Compound, Case, Functional, Remark, Result
In₂O₃ in the amorphous state, "O atom (bonded to 3 In; to 4 In without the defect; 2.84 Å from the defect) at an O vacancy holding one H (charge -1; as H on metal; the missing O was bonded to 3 In; nearest metals In at 1.8 Å, In at 1.9 Å, In at 2.2 Å, In at 3.5 Å and In at 3.5 Å)", r²SCAN, "not checked against measurements; a learned potential made the glass; it may ionize in a larger cell; metals trap two of the electrons, and in HSE06 such forms are almost never as stable as charge +1; without the cell's charged background, about 0.2 eV higher per unit of positive charge; with the core hole its sign may differ", initial-state O 1s binding-energy shift (relative to its element's mean in the defect-free film) 0.02 eV; initial-state O 1s binding-energy shift (relative to the same atom without the defect) -0.06 eV
dissociation of adsorbed BH₃ into adsorbed BH₂ and H on (CH₃)₃CN-precovered Mo(110) (1.7 (CH₃)₃CN per nm²), cell cross-section 1.75 nm^2, r2SCAN+rVV10//rev-vdW-DF2, not checked against measurements, reaction energy (each species adsorbed separately) -0.40 eV